[GW (G0W0 from PBEsol)] SnGeSe₂ (Pmc2₁, No. 26): calculated smallest direct gap = 1.233 eV
[PBE] rock-salt InN (Fm-3m), on the lattice of HfN: calculated smallest direct gap = 1.620 eV; vs observed: unstrained InN (P63mc): band gap = 0.67 eV